First-principles data

According to HSE, Y on Ti's site in anatase TiO2 in I41/amd (remark: this charge state isn't settled) has a nearest-neighbour Y–O distance, charge state +3 of 2.04 Å, an off-center displacement of Y (charge state +3) of 0.60 Å, a nearest-neighbour Y–O distance, charge state +2 of 2.08 Å, an off-center displacement of Y (charge state +2) of 0.10 Å, a nearest-neighbour Y–O distance, charge state +1 of 2.11 Å and an off-center displacement of Y (charge state +1) of 0.12 Å.